{"compound": "Ge3HfO8", "space_group": "C2/m, no. 12", "method": "r2SCAN meta-GGA", "⟨d_NN⟩ (Hf site, 6-fold coordination) [Å]": 2.048}